Calculated properties

* Sc2CI2 (space group P-3m1), -0.5% biaxial strain in the (0001) plane: vdW-DF3-opt1 elastic strain energy 0.652 meV atom⁻¹, average in-plane normal stress (+ tensile, − compressive) -0.741 GPa
* Ba3ZrTi2O9 (space group Pmm2), +1% biaxial strain in the (010) plane: r2SCAN elastic strain energy 1.860 meV atom⁻¹, average in-plane normal stress (+ tensile, − compressive) 2.488 GPa